Calculated properties

Crystal, Symmetry, Case, Theory, Result
KAgTiF₆, "P312, trigonal", using the KAgZrF₆ cell parameters, DFT (PBEsol), lowest ω_opt(Γ) (< 0 if imaginary) 35.96 cm⁻¹; mean clamped-ion dielectric constant 2.245; static refractive index n(0) averaged over directions 1.498; ne − no -0.128
SrMgAgSi₂, "I4̄m2, tetragonal", -, HISS+SOC, average DOS within approximately ±0.2 eV of the Fermi level 0.173 states/eV per atom